Within optB86b-vdW, W₃Ir₅ [No. 38] is found to have a volume of 14.7 Å³/atom.